Calculated properties

VASP (PBEsol) gives Si- and O-doped GaSb (N_Si = 10^16.5 cm⁻³, N_O = 10^17.5 cm⁻³, T_growth = 700 °C, anion share = 0.5) a common logarithm of the number of holes per cubic centimeter of 19.55 and a supersaturation (μ − μ_sat) of 0.982 eV.

the study of doping limits (r2SCAN, against HSE06's band edges) predicts that La1 Lu1 S1 Se2 (P2_1/m) has a p-type dopability limit above the valence band edge of -0.38 eV, an n-type dopability limit below the conduction-band minimum (CBM) of -0.64 eV and a larger of the n-type and p-type doping limits of -0.38 eV.